With vdW-DF-C09, we obtain for Ag₃Au₂Mg₂Pd₅ [Cm] a D(E) averaged from about 0.4 eV below to about 0.4 eV above E_F of 0.357 states/eV per atom.
With DFT (r2SCAN), we obtain for a substitutional copper impurity at the gold site (CuAu) in AuO₂Pd [P6₃/mmc] (substitution level 1/8) a D(E) averaged from about 0.4 eV below to about 0.4 eV above E_F of 0.565 states/eV per atom.
With HSE03, we obtain for a substitutional nitrogen impurity at the oxygen site (NO) (next to 2 W) in IrO₅W [Amm2] (2.86% N substitution) a D(E) averaged from about 0.4 eV below to about 0.4 eV above E_F of 0.205 states/eV per atom.
With DFT (r2SCAN), we obtain for a substitutional palladium impurity at the rhodium site (PdRh) in NbNi₂Rh [Pmmn] (substitution level 1/8) a D(E) averaged from about 0.4 eV below to about 0.4 eV above E_F of 0.625 states/eV per atom.
Calculations on a neutral Mg-on-In antisite (4-fold site) in MgSnIn4Se8 [R3m] (28-atom cell) with HSE12s yield a D(E) averaged from about 0.4 eV below to about 0.4 eV above E_F of 0.145 states/eV per atom.
Calculations on Pd7Ni [Fm-3m] with DFT (LDA) yield a D(E) averaged from about 0.4 eV below to about 0.4 eV above E_F of 1.685 states/eV per atom, a spin polarization around the Fermi energy of -22.93 % and a largest on-site spin moment of 0.889 μB.
With PBEsol+D3(BJ), we obtain for Ge substituting for As (3-fold site) in Ga2B3N3As2 [Cm] (25% Ge) a D(E) averaged from about 0.4 eV below to about 0.4 eV above E_F of 0.053 states/eV per atom.
Calculations on a substitutional yttrium impurity at the strontium site (YSr) (9-fold site) in Nb₃O₁₀Sr₄ [I4/mmm] (substitution level 1/8) with hybrid DFT (HSE06) yield a D(E) averaged from about 0.4 eV below to about 0.4 eV above E_F of 0.228 states/eV per atom.
With DFT (r2SCAN), we obtain for a substitutional lanthanum impurity at the titanium site (LaTi) in MoSi2-type PdTi₂ [I4/mmm] (25% La substitution) a D(E) averaged from about 0.4 eV below to about 0.4 eV above E_F of 1.129 states/eV per atom.
With hybrid DFT (HSE06), we obtain for Sc substituting for Sr in SrCa2LaIr [P4/mmm] (25% Sc) a D(E) averaged from about 0.4 eV below to about 0.4 eV above E_F of 0.600 states/eV per atom.
With hybrid DFT (HSE06), we obtain for N substituting for C (site 1 of 3) in Zr6C5O [C2/m] (1 in 20) a D(E) averaged from about 0.4 eV below to about 0.4 eV above E_F of 0.183 states/eV per atom.
Calculations on a neutral antimony monovacancy (VSb) (site 1 of 3) in Ca₂CuRh₃Sb₄ [P-4m2] (30-atom host supercell) with DFT-PBEsol yield a D(E) averaged from about 0.4 eV below to about 0.4 eV above E_F of 0.601 states/eV per atom.
With r2SCAN+rVV10, we obtain for a substitutional lead impurity at the vanadium site (Pb_V) in MgO₄V₂ [I4₁/amd] (substitution level 1/8) a D(E) averaged from about 0.4 eV below to about 0.4 eV above E_F of 0.325 states/eV per atom, a spin polarization around the Fermi energy of 12.52 %, a net spin magnetization integrated over the cell of 1.089 μB and a largest on-site spin moment of 1.576 μB.
With HSE03, we obtain for a substitutional hafnium impurity at the strontium site (HfSr) (next to 2 Mg and 5 Zn) in MgSr₄Zn₃ [Pmm2] (substitution level 1/16) a D(E) averaged from about 0.4 eV below to about 0.4 eV above E_F of 0.779 states/eV per atom.
With mBEEF, we obtain for Sn substituting for V in corundum-type V2O3 [R-3c] (1 in 16) a D(E) averaged from about 0.4 eV below to about 0.4 eV above E_F of 0.468 states/eV per atom, a spin polarization around the Fermi energy of 100 %, a net spin magnetization integrated over the cell of 31 μB and a largest on-site spin moment of 2.055 μB.
With HSE12, we obtain for a substitutional vanadium impurity at the hafnium site in Ba₂HfO₆Y [Fm-3m] (substitution level 1/4) a D(E) averaged from about 0.4 eV below to about 0.4 eV above E_F of 0.182 states/eV per atom, a spin polarization around the Fermi energy of -81.25 %, a net spin magnetization integrated over the cell of 3 μB and a largest on-site spin moment of 0.249 μB.